DFT results

| Crystal | Symmetry | Functional | Remark | Mixing enthalpy with respect to Fm-3m CoSi2 and Fm-3m PtSi2 [meV atom⁻¹] |
|---|---|---|---|---|
| CoPtSi4 | P4/mmm | LDA | doubtful: the cell and its end members may not have kept one structure | -11.04 |